First-principles data

Calculations on γ-MoC with r2SCAN meta-GGA yield a density of 8.67 g cm⁻³, an energy above the convex hull of competing phases of -59 meV/atom, an atomisation energy per atom of 6.78 eV/atom and an electronic density of states at the Fermi level N(E_F) of 0.19 per eV per atom. Measurements on it find a density of 8.774 g/cm³ (WC type, 298 K, theoretical, from lattice constants).

Calculations on Ca3LuPd4 (Im-3m) with PBEsol, quasi-harmonic to first order yield an average linear thermal expansion coefficient at 300 K (PBEsol) of 17.5 10⁻⁶/K, an average linear thermal expansion coefficient from 300 to 1000 K calculated with PBEsol of 17.8 10⁻⁶/K, an average Grüneisen parameter at 300 K (PBEsol) of 1.93 and a PBEsol thermal pressure coefficient at 300 K of 3.82 MPa/K.

Calculations on BaLa3Bi4 (Pm-3m) with linear response in PBEsol, with spin-orbit coupling yield an electron-phonon coupling constant λ including spin-orbit coupling of 0.32.

Calculations on OsTeS (Pmn21) with r2SCAN, of the electrons alone yield a refractive index n of 3.953 and a Δn of 0.259.